Calculated properties

[scalar-relativistic ωB97M-V] neutral Ca atom interacting with a neutral Hf atom in vacuum, zero of energy at infinitely separated atoms, lowest electronic state obtained (remark: not checked against measurements; lacks spin-orbit coupling, which matters here): potential energy of interaction with the atoms 1.6 Å apart = 13.39 eV, potential energy of interaction with the atoms 1.8 Å apart = 6.411 eV, potential energy of interaction with the atoms 2 Å apart = 3.238 eV, potential energy of interaction with the atoms 2.2 Å apart = 1.982 eV, potential energy of interaction with the atoms 2.4 Å apart = 1.070 eV, potential energy of interaction with the atoms 2.6 Å apart = 0.506 eV
[scalar-relativistic LDA] an isolated pair of neutral He and Xe atoms, lowest electronic state found, relative to the separate atoms (remark: the same calculation in r2SCAN missed its lab check on noble gases' repulsion below 80 eV): potential energy of interaction with the atoms 0.35 Å apart = 657.3 eV, potential energy of interaction with the atoms 0.4 Å apart = 477.2 eV, potential energy of interaction with the atoms 0.45 Å apart = 358.4 eV, potential energy of interaction with the atoms 0.5 Å apart = 275.4 eV, potential energy of interaction with the atoms 0.6 Å apart = 168.8 eV, potential energy of interaction with the atoms 0.7 Å apart = 106.2 eV
[scalar-relativistic PBE0] isolated La⁰–La⁰ atom pair, zero of energy at infinitely separated atoms, lowest electronic state obtained (remark: not checked against measurements): potential energy of interaction with the atoms 1.4 Å apart = 77.65 eV, potential energy of interaction with the atoms 1.5 Å apart = 52.54 eV, potential energy of interaction with the atoms 1.6 Å apart = 34.80 eV, potential energy of interaction with the atoms 1.8 Å apart = 14.28 eV, potential energy of interaction with the atoms 2 Å apart = 4.516 eV, potential energy of interaction with the atoms 2.2 Å apart = -0.233 eV
[scalar-relativistic Hartree-Fock] neutral V atom interacting with a neutral Sb atom in vacuum, zero of energy at infinitely separated atoms, lowest electronic state obtained (remark: not checked against measurements): potential energy of interaction with the atoms 2 Å apart = 3.874 eV, potential energy of interaction with the atoms 2.2 Å apart = 1.595 eV, potential energy of interaction with the atoms 2.4 Å apart = 0.313 eV
[scalar-relativistic MP2] neutral Na atom interacting with a neutral Ta atom in vacuum, zero of energy at infinitely separated atoms, lowest electronic state obtained (remark: not checked against measurements): potential energy of interaction with the atoms 0.6 Å apart = 630.8 eV, potential energy of interaction with the atoms 0.7 Å apart = 358.9 eV, potential energy of interaction with the atoms 0.8 Å apart = 217.1 eV
[scalar-relativistic PBE0] an isolated pair of neutral Si and Ga atoms, lowest electronic state found, relative to the separate atoms (remark: not checked against measurements): potential energy of interaction with the atoms 1.1 Å apart = 42.66 eV, potential energy of interaction with the atoms 1.2 Å apart = 28.37 eV, potential energy of interaction with the atoms 1.3 Å apart = 18.74 eV, potential energy of interaction with the atoms 1.4 Å apart = 12.06 eV, potential energy of interaction with the atoms 1.5 Å apart = 7.391 eV, potential energy of interaction with the atoms 1.6 Å apart = 4.153 eV
[scalar-relativistic r2SCAN] neutral Mn atom interacting with a neutral Rb atom in vacuum, zero of energy at infinitely separated atoms, lowest electronic state obtained (remark: not checked against measurements): potential energy of interaction with the atoms 0.6 Å apart = 867.4 eV, potential energy of interaction with the atoms 0.7 Å apart = 514.1 eV, potential energy of interaction with the atoms 0.8 Å apart = 307.2 eV, potential energy of interaction with the atoms 0.9 Å apart = 185.9 eV, potential energy of interaction with the atoms 1 Å apart = 118.0 eV, potential energy of interaction with the atoms 1.1 Å apart = 75.81 eV
[scalar-relativistic CCSD(T)] neutral K atom interacting with a neutral Ni atom in vacuum, zero of energy at infinitely separated atoms, lowest electronic state obtained (remark: not checked against measurements; less sure, as one determinant describes the pair poorly): potential energy of interaction with the atoms 1.6 Å apart = 3.506 eV, potential energy of interaction with the atoms 1.8 Å apart = 1.359 eV
[scalar-relativistic PBE0] neutral Zn atom interacting with a neutral Hf atom in vacuum, zero of energy at infinitely separated atoms, lowest electronic state obtained (remark: not checked against measurements; lacks spin-orbit coupling, which matters here): potential energy of interaction with the atoms 1 Å apart = 156.2 eV, potential energy of interaction with the atoms 1.1 Å apart = 98.65 eV, potential energy of interaction with the atoms 1.2 Å apart = 63.24 eV, potential energy of interaction with the atoms 1.3 Å apart = 41.12 eV, potential energy of interaction with the atoms 1.4 Å apart = 27.23 eV, potential energy of interaction with the atoms 1.5 Å apart = 18.35 eV
[scalar-relativistic PBE0] an isolated pair of neutral Ba and Lu atoms, lowest electronic state found, relative to the separate atoms (remark: not checked against measurements): potential energy of interaction with the atoms 2.6 Å apart = 0.167 eV, potential energy of interaction with the atoms 2.8 Å apart = -0.314 eV
[scalar-relativistic ωB97M-V] neutral Ag atom interacting with a neutral Pb atom in vacuum, zero of energy at infinitely separated atoms, lowest electronic state obtained (remark: not checked against measurements; lacks spin-orbit coupling, which matters here): potential energy of interaction with the atoms 2 Å apart = 2.804 eV, potential energy of interaction with the atoms 2.2 Å apart = -0.024 eV, potential energy of interaction with the atoms 2.4 Å apart = -1.174 eV
[scalar-relativistic Hartree-Fock] neutral Al atom interacting with a neutral Sn atom in vacuum, zero of energy at infinitely separated atoms, lowest electronic state obtained (remark: not checked against measurements): potential energy of interaction with the atoms 0.2 Å apart = 11490.1 eV, potential energy of interaction with the atoms 0.25 Å apart = 7080.7 eV, potential energy of interaction with the atoms 0.3 Å apart = 4709.0 eV, potential energy of interaction with the atoms 0.35 Å apart = 3285.2 eV, potential energy of interaction with the atoms 0.45 Å apart = 1671.1 eV, potential energy of interaction with the atoms 0.5 Å apart = 1232.9 eV